Calculated properties

Task: estimate the PBE0-D3(BJ)/SMD//B3LYP-D4 result for the aqueous cleavage of the Si-N bond of Si(NH2)2F-NHSiH3 (a cluster model of silicon nitride) by water (helped by acetic acid) (3 additional explicit water molecules, 1 M etchant, associative mechanism) (remark: this method missed its lab check; the change with temperature is unreliable; probably overstates the barrier, as another protonated group would leave first; ωB97M-V's Si-N barriers are far below those from measured etch rates).
Answer: lg(k/s⁻¹) per bond from Eyring theory at 80 °C and c(etchant) = 1 mol/L 7.0

Q: What does ωB97M-V/C-PCM//B3LYP-D4 give for the reaction of the OH⁻ anion with Si(OH)$_{2}$F–OSiH$_{3}$ (model compound for SiO$_{2}$) that cleaves the Si–O linkage in water (3 additional explicit water molecules, 1 M etchant, associative mechanism) (remark: this method missed its lab check; the change with temperature is unreliable)?
A: The lg(k/s⁻¹) per bond from Eyring theory at 80 °C and c(etchant) = 1 mol/L is 5.8.

Q: What does ωB97M-V/C-PCM//B3LYP-D4 give for the aqueous cleavage of the Si-N bond of Si(OH)3-N(SiH3)2 (a cluster model of silicon nitride) by OH⁻ (3 further explicit waters, etchant at 1 mol/L, associative path) (remark: this method missed its lab check; the change with temperature is unreliable; ωB97M-V's Si-N barriers are far below those from measured etch rates)?
A: The lg(k/s⁻¹) per bond from Eyring theory at 80 °C and c(etchant) = 1 mol/L is 2.9.

Q: What does PBE0-D3(BJ)/SMD//B3LYP-D4 give for H$_{3}$PO$_{4}$-induced Si–O bond scission in Si(CH$_{3}$)(OH)$_{2}$–OSiH$_{3}$ (low-k OSG cluster model) in water (3 additional explicit water molecules, 1 M etchant, associative mechanism) (remark: this method missed its lab check; the change with temperature is unreliable)?
A: The lg(k/s⁻¹) per bond from Eyring theory at 80 °C and c(etchant) = 1 mol/L is -1.0 and the lg(k/s⁻¹) per bond from Eyring theory at 160 °C and c(etchant) = 1 mol/L is -0.4.

Q: What does LC-ωPBE-D3(BJ)/SMD//B3LYP-D4 give for the aqueous oxidation of the Si-Si bond of SiH3-SiH3 (a cluster model of silicon) by H2O2 with H3O⁺ (concerted oxidation pathway, 3 extra explicit waters, 1 mol L⁻¹ pre-associated etchant) (remark: this method missed its lab check; the change with temperature is unreliable)?
A: The log10 of the Eyring rate constant per bond (s⁻¹) at 80 °C and 1 M preassociated etchant is -11.2.

Task: estimate the PBE0-D3(BJ)/SMD//B3LYP-D4 result for the wet-etch step in which aqueous HF$_{2}$⁻ cleaves the Si-Si bond of the Si(OSiH$_{3}$)(SiH$_{3}$)$_{2}$-SiH$_{3}$ cluster representing the silicon underlying the native oxide (3 additional explicit water molecules, 1 M etchant, direct pathway without adduct formation) (remark: this method missed its lab check; the change with temperature is unreliable; B3LYP-D4 and ωB97M-V disagree, so the saddle may be misplaced; a lower path may exist).
Answer: lg(k/s⁻¹) per bond from Eyring theory at 80 °C and c(etchant) = 1 mol/L -4.0

Task: estimate the ωB97M-V/C-PCM//B3LYP-D4 result for the aqueous cleavage of the Y-O bond of YCl2(H2O)-OY(OH)2(H2O) (a cluster model of Y2O3) by HCl (3 further explicit waters, etchant at 1 mol/L, its parts already together, a path on which the metal first binds the new group) (remark: this method missed its lab check; the change with temperature is unreliable; the metal has fewer neighbors than in many solids, so may react far more easily than its film; the metal may hold too few waters; ωB97M-V's barriers on metals are below measured ones; forms with a further bridge, which can be much lower, were left out).
Answer: log10 of the Eyring rate constant per bond (s⁻¹) at 80 °C and 1 M preassociated etchant -3.6

Task: estimate the r2SCAN-D4/SMD//B3LYP-D4 result for the reaction of the OH⁻ anion with Ge(GeH$_{3}$)$_{2}$(OH)–SiH$_{3}$ (model compound for SiGe) that cleaves the Ge–Si linkage in water (3 additional explicit water molecules, 1 M etchant, associative mechanism) (remark: this method missed its lab check; the change with temperature is unreliable; ωB97M-V's barriers for Ge and SiGe are far above those from measured etch rates).
Answer: lg(k/s⁻¹) per bond from Eyring theory at 80 °C and c(etchant) = 1 mol/L -1.3

Task: estimate the r2SCAN-D4/SMD//B3LYP-D4 result for the aqueous cleavage of the Si-O bond of Si(CH2Cl)(OH)2-OSiH3 (a cluster model of a low-k film or a silane's monolayer) by acid hydrolysis with H3O⁺ (3 additional explicit water molecules, 1 M etchant, associative mechanism) (remark: this method missed its lab check; the change with temperature is unreliable; probably too high, as the hydronium must stay beside the bond).
Answer: lg(k/s⁻¹) per bond from Eyring theory at 80 °C and c(etchant) = 1 mol/L -1.9 and lg(k/s⁻¹) per bond from Eyring theory at 160 °C and c(etchant) = 1 mol/L -1.2

Task: estimate the DLPNO-CCSD(T)/CBS//B3LYP-D4 plus ωB97M-V/SMD solvation result for aqueous-phase Si–C scission by F⁻ in the Si(OH)$_{3}$-CH$_{2}$SiH$_{3}$ cluster model of SiC or SiCO (1 further explicit water, etchant at 1 mol/L, associative path) (remark: this method missed its lab check; the change with temperature is unreliable; B3LYP-D4 and ωB97M-V disagree, so the saddle may be misplaced; with so few waters the separated reactants lie too high, so the etchant seems too reactive).
Answer: lg(k/s⁻¹) per bond from Eyring theory at 80 °C and c(etchant) = 1 mol/L -1.8

Task: estimate the PBE0-D3(BJ)/SMD//B3LYP-D4 result for the aqueous cleavage of the Ta-O bond of TaO(OH)2-OTaO(OH)2 (a cluster model of Ta2O5) by H3PO4 (3 further explicit waters, etchant at 1 mol/L, a path on which the metal first binds the new group) (remark: this method missed its lab check; the change with temperature is unreliable; the metal has fewer neighbors than in many solids, so may react far more easily than its film; the metal may hold too few waters; ωB97M-V's barriers on metals are below measured ones; forms with a further bridge, which can be much lower, were left out).
Answer: lg(k/s⁻¹) per bond from Eyring theory at 80 °C and c(etchant) = 1 mol/L 4.2 and lg(k/s⁻¹) per bond from Eyring theory at 160 °C and c(etchant) = 1 mol/L 5.7

Q: What does r2SCAN-D4/SMD//B3LYP-D4 give for H$_{3}$PO$_{4}$-induced Zr–N bond rupture in the oxidized zirconium nitride surface model Zr(OH)$_{3}$-NHZr(OH)$_{3}$ under aqueous conditions (3 extra explicit H2O, [etchant] = 1 M, incoming ligand coordinates to the metal first) (remark: this method missed its lab check; the change with temperature is unreliable; rough, as its top isn't a saddle; the metal has fewer neighbors than in many solids, so may react far more easily than its film; the metal may hold too few waters; ωB97M-V's barriers on metals are below measured ones; forms with a further bridge, which can be much lower, were left out)?
A: The lg(k/s⁻¹) per bond from Eyring theory at 80 °C and c(etchant) = 1 mol/L is 3.7 and the lg(k/s⁻¹) per bond from Eyring theory at 160 °C and c(etchant) = 1 mol/L is 5.4.

Q: What does r2SCAN-D4/SMD//B3LYP-D4 give for the oxidation of the Si-Si linkage in SiHF$_{2}$-SiH$_{3}$ (a molecular model of silicon) in aqueous media with H$_{2}$O$_{2}$ as the oxidant (stepwise oxidation mechanism, 3 additional explicit waters, etchant concentration 1 mol/L) (remark: this method missed its lab check; the change with temperature is unreliable)?
A: The lg(k/s⁻¹) per bond from Eyring theory at 80 °C and c(etchant) = 1 mol/L is 8.1.

Task: estimate the ωB97M-V/C-PCM//B3LYP-D4 result for the aqueous cleavage of the Si-O bond of Si(CH3)(OH)2-OSiH3 (a cluster model of a low-k organosilicate) by water (helped by NH4⁺) (3 further explicit waters, etchant at 1 mol/L, associative path) (remark: this method missed its lab check; the change with temperature is unreliable).
Answer: lg(k/s⁻¹) per bond from Eyring theory at 80 °C and c(etchant) = 1 mol/L -7.1

Q: What does LC-ωPBE-D3(BJ)/SMD//B3LYP-D4 give for the aqueous-phase reaction of HF$_{2}$⁻ with Si(SiH$_{3}$)$_{2}$(OH)-SiH$_{3}$ (Si cluster model) that breaks the Si-Si bond (no further explicit waters, etchant at 1 mol/L, associative path) (remark: this method missed its lab check; the change with temperature is unreliable; with so few waters the separated reactants lie too high, so the etchant seems too reactive)?
A: The lg(k/s⁻¹) per bond from Eyring theory at 80 °C and c(etchant) = 1 mol/L is -0.9.

Q: What does LC-ωPBE-D3(BJ)/SMD//B3LYP-D4 give for the aqueous cleavage of the Si-O bond of Si(OSi(OH)3)2F-OSi(OH)3 (a cluster model of SiO2) by acid hydrolysis with H3O⁺ (3 additional explicit water molecules, 1 M etchant, associative mechanism) (remark: this method missed its lab check; the change with temperature is unreliable; probably too high, as the hydronium must stay beside the bond)?
A: The lg(k/s⁻¹) per bond from Eyring theory at 80 °C and c(etchant) = 1 mol/L is -2.6 and the lg(k/s⁻¹) per bond from Eyring theory at 160 °C and c(etchant) = 1 mol/L is -1.7.